Simulation summary

1. Ti$_2$InC MAX phase: PBEsol with the coupling to phonons Sommerfeld coefficient 3.08 mJ/(mol K²)
2. Ti3C2As [P63/mmc]: PBEsol with the coupling to phonons Sommerfeld coefficient 14.49 mJ/(mol K²)
3. Au4 Pb1 Sb3 [Imm2, No. 44]: PBEsol with the coupling to phonons Sommerfeld coefficient 10.61 mJ/(mol K²)
4. Hf2O [P-3m1]: PBEsol with the coupling to phonons Sommerfeld coefficient 2.28 mJ/(mol K²)
5. C1 N1 Sc1 Ti1 [R3m, No. 160]: PBEsol with the coupling to phonons Sommerfeld coefficient 1.31 mJ/(mol K²)
6. La1 N2 [C2/c, No. 15]: PBEsol with the coupling to phonons Sommerfeld coefficient 5.09 mJ/(mol K²)
7. TiReTc2 [I4/mmm]: PBEsol with the coupling to phonons Sommerfeld coefficient 13.60 mJ/(mol K²)
8. Hf1 Pt1 Zn1 [Cmcm, No. 63]: PBEsol with the coupling to phonons Sommerfeld coefficient 5.34 mJ/(mol K²)
9. Au4 Cd2 Sr1 [I4/mmm, No. 139]: PBEsol with the coupling to phonons Sommerfeld coefficient 5.98 mJ/(mol K²)
10. Cu1 S2 Ti1 [R3m, No. 160]: PBEsol with the coupling to phonons Sommerfeld coefficient 7.86 mJ/(mol K²)
11. B1 Be1 Hf2 Zn1 [Amm2, No. 38]: PBEsol with the coupling to phonons Sommerfeld coefficient 4.98 mJ/(mol K²)
12. N1 O1 Ti2 [R-3m, No. 166]: PBEsol with the coupling to phonons Sommerfeld coefficient 5.82 mJ/(mol K²)
13. ZrTiN [Cmmm]: PBEsol with the coupling to phonons Sommerfeld coefficient 5.38 mJ/(mol K²)
14. Y2Ru2In [P4/mbm]: PBEsol with the coupling to phonons Sommerfeld coefficient 10.12 mJ/(mol K²)
15. C4 Er1 Nb3 [R-3m, No. 166]: PBEsol with the coupling to phonons Sommerfeld coefficient 14.93 mJ/(mol K²)
16. La3 Lu1 [Pm-3m, No. 221]: PBEsol with the coupling to phonons Sommerfeld coefficient 22.39 mJ/(mol K²)